Calculated properties

We ran rev-vdW-DF2 on Ni(111) with adsorbed CH3N(C)CH2CNCH3 and found that its shortest C-Ni distance (adsorbate C, surface Ni) is 1.84 Å, its shortest N-Ni distance (adsorbate N, surface Ni) is 1.95 Å, its max. C-N bond length (adsorbate) is 1.47 Å and its carbon–carbon bond length in the adsorbate is 1.52 Å.
We ran rev-vdW-DF2 on CCCHCHCC on Al/Ni-terminated NiAl(110) and found that its shortest C-Ni distance (adsorbate C, surface Ni) is 1.93 Å, its shortest C-Al distance (adsorbate C, surface Al) is 2.04 Å, its r_max(C–C), adsorbate-internal bonds is 1.41 Å and its C–H bond distance in the adsorbate is 1.09 Å.
When adsorbed CH2CHCH2NC on the Ni-terminated (100) surface of δ-Ni2Si (axis convention b < a < c) is calculated with rev-vdW-DF2, the shortest C-Ni distance (adsorbate C, surface Ni) is 1.79 Å, the max. C-N bond length (adsorbate) is 1.43 Å and the r_max(C–C), adsorbate-internal bonds is 1.52 Å.
When SiClOC(CH3)(CHC(CH3)(O)) adsorbed on Ni/Si-terminated NiSi(010) (axes b < a < c) is calculated with rev-vdW-DF2, the shortest C-Ni distance (adsorbate C, surface Ni) is 2.14 Å, the shortest C-Si distance (adsorbate C, surface Si) is 1.98 Å, the shortest O-Si distance (adsorbate O, surface Si) is 1.71 Å, the shortest Si-Ni distance (adsorbate Si, surface Ni) is 2.25 Å, the shortest Si_ads–Si_surf distance is 2.39 Å and the r_max(C–C), adsorbate-internal bonds is 1.52 Å.